Calculated properties

Task: estimate the r2SCAN+rVV10 with independent particles and HSE06's gap result for Cs2BeGeSe4 [Fddd].
Answer: ε_∞ (IPA) 4.39, Abbe number 16.2, polarization-dependent absorption edge shift 0.08 eV, maximum theoretical power conversion efficiency (PCE) of a solar absorber layer 500 nm thick 2.6 % and α(589 nm) 0.00 per μm

Q: What does r2SCAN+rVV10 with independent particles and HSE06's gap give for KAuS2 [C2/m]?
A: The ε_∞ (IPA) is 5.75, the polarization-dependent absorption edge shift is 2.34 eV, the maximum theoretical power conversion efficiency (PCE) of a solar absorber layer 500 nm thick is 6.7 % and the α(589 nm) is 0.00 per μm.

Task: estimate the r2SCAN with independent particles and G0W0's gap result for BaInSnH [P3m1, No. 156].
Answer: ε_∞ (IPA) 14.27

Task: estimate the r2SCAN with independent particles and vdW-DF3-opt2's gap result for Sn2SeS [Pmn21].
Answer: ε_∞ (IPA) 16.98 and polarization-dependent absorption edge shift 0.36 eV

Q: What does r2SCAN+rVV10 with independent particles and HSE06's gap give for NaNbTe₂ [P6₃/mmc, No. 194] (gap: HSE06, wavelength: 1064, thickness: 500)?
A: The ε_∞ (IPA) is 13.29.

Q: What does an independent-particle absorption spectrum (r2SCAN, shifted to HSE06's gap) give for monoclinic GaAlO3 [C2/m]?
A: The ε_∞ (IPA) is 3.13, the static birefringence Δn (IPA) is 0.024, the long-wavelength refractive index (IPA) is 1.77, the double refraction at 589 nm (if that is longer than the direct-gap wavelength) is 0.027, the refractive index at 589 nm (for photon energies below the direct gap) is 1.79 and the polarization-dependent absorption edge shift is 0.68 eV.

Q: What does an independent-particle absorption spectrum (r2SCAN+D4, shifted to HSE06's gap) give for Nb₂O₂Br₃Cl [P1, No. 1]?
A: The ε_∞ (IPA) is 5.34 and the calculated absorption onset relative to the band gap is 0.27 eV.

Q: What does an independent-particle absorption spectrum (r2SCAN, shifted to HSE06's gap) give for BaAcAgO3 [Pmmn]?
A: The ε_∞ (IPA) is 4.53, the static birefringence Δn (IPA) is 0.140, the long-wavelength refractive index (IPA) is 2.13, the polarization-dependent absorption edge shift is 0.90 eV and the calculated absorption onset relative to the band gap is 0.35 eV.

Task: estimate the an independent-particle absorption spectrum (r2SCAN, shifted to HSE06's gap) result for BaSb₂O₆ [P3̄1m, No. 162].
Answer: ε_∞ (IPA) 3.19, Abbe number 44.7, polarization-dependent absorption edge shift 0.02 eV and calculated absorption onset relative to the band gap 0.53 eV

Task: estimate the r2SCAN+rVV10 with independent particles and r2SCAN+rVV10's gap result for GeTe [Pmc2₁, No. 26].
Answer: ε_∞ (IPA) 46.82 and polarization-dependent absorption edge shift 0.30 eV
Experiment gives GeTe (R3m) an electronic permittivity of 36 (295 K).

Q: What does r2SCAN with independent particles and rev-vdW-DF2's gap give for NaSnN [P6₃mc, No. 186]?
A: The ε_∞ (IPA) is 8.59 and the polarization-dependent absorption edge shift is 0.40 eV.

Task: estimate the r2SCAN+rVV10 with independent particles and HSE06's gap result for Y₆PtBr₁₀ [P1̄, No. 2].
Answer: ε_∞ (IPA) 6.46, polarization-dependent absorption edge shift 0.13 eV, maximum theoretical power conversion efficiency (PCE) of a solar absorber layer 30 nm thick 15.6 % and α(589 nm) 18.37 per μm

Q: What does r2SCAN with independent particles and HSE06's gap give for Ge₂TeSe [Cm, No. 8] (gap: HSE06, wavelength: 589, thickness: 100)?
A: The ε_∞ (IPA) is 26.55.

Q: What does r2SCAN+rVV10 with independent particles and HSE06's gap give for Zn₄InGaO₇ [P6₃/mmc, No. 194]?
A: The ε_∞ (IPA) is 3.70, the Abbe number is 15.6, the polarization-dependent absorption edge shift is 0.30 eV, the maximum theoretical power conversion efficiency (PCE) of a solar absorber layer 500 nm thick is 5.9 % and the α(589 nm) is 0.00 per μm.

Task: estimate the r2SCAN+rVV10 with independent particles and HSE06's gap result for TeBr₂Cl₂ [P2/c, No. 13].
Answer: ε_∞ (IPA) 5.28, Abbe number 7.8, polarization-dependent absorption edge shift 0.36 eV, maximum theoretical power conversion efficiency (PCE) of a solar absorber layer 500 nm thick 3.1 % and α(589 nm) 0.00 per μm

Q: What does r2SCAN+rVV10 with independent particles and HSE06's gap give for KBr2Cl [P2/m] (gap: HSE06, wavelength: 589, thickness: 500)?
A: The ε_∞ (IPA) is 4.12.